Calculated properties

Calculations on orthorhombic Ga4PAsSb2 (Pmm2) (-1.5% [010] uniaxial strain) with DFT-r2SCAN yield a cell volume per atom of 24.8 Å³/atom.